Calculated properties

Q: What does r2SCAN meta-GGA give for an O atom (bonded to 1 In and 2 Zn; 3.06 Å from the defect) at an O vacancy (charge +2; the missing O was bonded to 2 In and 2 Zn; nearest metals Zn at 2.1 Å, In at 2.2 Å, In at 2.4 Å, Zn at 3.1 Å and In at 3.8 Å) in amorphous In-Ga-Zn-O (In:Ga:Zn = 3:1:1) (remark: not checked against measurements; a learned potential made the glass; without the cell's charged background, about 0.2 eV higher per unit of positive charge; with the core hole its sign may differ)?
A: The initial-state O 1s core-level binding energy shift relative to the O average in the defect-free film is 0.65 eV and the initial-state ΔBE(O 1s) vs. the same atom without the defect is 0.82 eV.

Task: estimate the DFT (PBEsol) result for non-crystalline Ni36Al54N10 (melted and then quenched) (remark: a learned potential made the glass).
Answer: typical nearest-neighbor distance rNN among N atoms 2.76 Å, representative nearest-Ni distance for N atoms 3.00 Å, representative nearest-Al distance for N atoms 1.89 Å, typical nearest-neighbor distance rNN among Ni atoms 2.51 Å, representative nearest-Al distance for Ni atoms 2.35 Å and typical nearest-neighbor distance rNN among Al atoms 2.65 Å

Q: What does HSE06 hybrid DFT give for a Si vacancy near the interface of nitrided SiO2 on Si0.75Ge0.25(110) strained to Si (8.5 angstroms inside the Si0.75Ge0.25 from interface 1, at a site with 3 Ge and 1 Si bonds) (remark: one site in one model; one charge is only metastable; this method missed its lab check)?
A: The vertical CTL from q = -2 to q = -3 with respect to the Si0.75Ge0.25 VBM is 1.28 eV, the relaxation energy after the vertical transition from charge -2 to -3 is 0.14 eV, the vertical CTL from q = -3 to q = -2 with respect to the Si0.75Ge0.25 VBM is 1.00 eV, the relaxation energy after the vertical transition from charge -3 to -2 is 0.14 eV and the configuration-coordinate difference ΔQ between the -2 and -3 charge states is 3.3 amu^½ Å.

Task: estimate the HSE06 hybrid DFT result for vanadium (V, which isn't a vacancy) on Al's site in α-Al2O3 (R-3c) (net spin 2 μB at charge 0 and 3 μB at charge -1) (remark: such values missed their lab check).
Answer: energy released on relaxing charge state 0 from the equilibrium geometry of charge state -1 to its own 1.16 eV, Huang–Rhys factor in charge state 0, starting from the geometry of charge state -1 13, 1D effective phonon energy ħΩ, charge 0, 0/-1 CCD 84 meV, energy released on relaxing charge state -1 from the equilibrium geometry of charge state 0 to its own 1.16 eV, Huang–Rhys factor in charge state -1, starting from the geometry of charge state 0 13 and 1D effective phonon energy ħΩ, charge -1, 0/-1 CCD 82 meV

Q: What does DFT (PBEsol) give for one Pt adatom on a diamond(111) surface whose top C atoms each carry one H (remark: the same calculation in r2SCAN+rVV10 missed its lab check on barriers; it has partly or wholly broken a bond of the surface)?
A: The hopping diffusion barrier E_hop along the lowest-barrier direction is 1.520 eV.

Q: What does r²SCAN+rVV10 give for initially clean m-WO3(001) with an adsorbed HF density of 0.9 × 10¹⁴ cm⁻² (lateral cell area of 1.08 nm²) (remark: from a provisional projection)?
A: The initial-state average ICOHP of the back bonds to O left unbroken, for surface W that gains 1 added F neighbors is -7.78 eV and the mean ICOHP per intact W–O back bond in the modified surface, surface W carrying 1 added F is -7.68 eV.

Q: What does optB86b-vdW on r²SCAN geometries give for an interstitial Al atom in cubic Mo3Si (trimolybdenum silicide) (No. 223) (remark: not checked against measurements; it pushes an atom of Si off its site)?
A: The heat of solution of Al from bulk aluminum is 5.72 eV.

Task: estimate the r2SCAN meta-GGA result for an In atom (bonded to 6 O; 2.74 Å from the defect) at interstitial H (charge +1; as a hydroxyl; nearest metals Zn at 2.3 Å, Zn at 2.4 Å, In at 2.5 Å, In at 2.7 Å and Zn at 2.9 Å) in amorphous indium zinc oxide with an atomic In:Zn ratio of 1:5 (remark: such values missed their lab check, which had only other elements; a learned potential made the glass).
Answer: ¹¹⁵In C_Q -235 MHz and quadrupolar asymmetry parameter ηQ 0.58